Calculated properties

[LDA] Pt2S2SeTe (space group Cm), neutral S vacancy (site 2 of 4), 36-atom cell, from the pure elements (remark: doubtful: it includes the strain energy of another functional's geometry): defect formation energy = 1.82 eV
[SCAN+rVV10] Mo2VReTe8 (space group Imm2), neutral Te vacancy (site 4 of 4), 24-atom cell, from the pure elements (remark: doubtful: it includes the strain energy of another functional's geometry): defect formation energy = 1.65 eV
[r2SCAN+D3(BJ)] Pd2AuBi4 (space group R-3m), neutral Pd vacancy, 28-atom cell, from the pure elements: defect formation energy = 1.05 eV
[r²SCAN] AgPd4Ca2Sb3 (space group P-4m2), Ag(Pd)⁰ (site 3 of 3), 30 atoms per supercell, pure elements as reference: defect formation energy = 0.94 eV
[HSE06+D3(BJ)] TaZr3S8 (space group R-3m), S(i)⁰, 24 atoms per supercell, pure elements as reference (remark: doubtful: it includes the strain energy of another functional's geometry): defect formation energy = 0.67 eV
[r²SCAN] Nb6TaC3N4 (space group Cm), B(i)⁰, 42 atoms per supercell, pure elements as reference: defect formation energy = -1.90 eV
[GGA-PBEsol] Mg2SiGeO6 (space group P1), V(Mg)⁰ (4-fold site), 30 atoms per supercell, pure elements as reference: defect formation energy = 5.84 eV
[MACE-MPA-0 (machine-learned potential)] HfTiCN (space group P4/mmm), V(Ti)⁰, 32 atoms per supercell, pure elements as reference (remark: doubtful: the cell's symmetry or starting geometry may have kept it from a lower structure): defect formation energy = 5.28 eV